Calculated properties

crystal; space group; case; theory; average volume per atom [Å3/atom]
LaAlH6 (lanthanum aluminum hydride); No. 166; +1% biaxial strain in the (0001) plane; rSCAN; 9.7
Sr2ZrSnO6; C2/m; -; SevenNet-0+D3(BJ) (machine-learned potential); 13.8
intermetallic CoPt7Ni6; No. 12; -; MACE-MPA-0 (machine-learned potential); 13.4
Ga2B2N3P; No. 156; -; PBE+D3(BJ); 11.6